Simulation summary

| Crystal | Space group | System | Theory | Result |
|---|---|---|---|---|
| monoclinic HfO2 | - | silicon incorporated on the hafnium sublattice next to niobium incorporated on the hafnium sublattice, charge 0, spin 1/2, about C1 symmetry, nucleus: Si with 4 O at 1.64 to 1.72 Å, part of the defect, 3.81 Å from the atom with the most spin | r2SCAN on HSE06 geometries | net spin within the atom's Voronoi cell 0.001 electrons |
| 4H-SiC | P63mc | B on Si's site next to Mg on Si's site, 4H polytype, charge +1, spin 1, on the quasi-cubic site of Si and the quasi-cubic site of Si, about C1 symmetry, nucleus: Si with 4 C at 1.87 to 1.90 Å, 1.87 Å from the atom with the most spin | HSE06 hybrid DFT | net spin within the atom's Voronoi cell 0.008 electrons; spin-up minus spin-down s occupation in the atom's PAW sphere -0.002 electrons; p-orbital spin population in the atom's PAW sphere -0.004 electrons; integrated d spin density inside the atomic PAW sphere 0.010 electrons |